crystal  space group  method  CIELAB lightness L*  CIELAB red-green coordinate a*  CIE b*  metric chroma C*_ab
AgIn3Sn  Fmmm  DFT (r2SCAN)  94  0.00  1  1
NiIrSi2  Pmm2  DFT (r2SCAN)  75  -3  0.00  3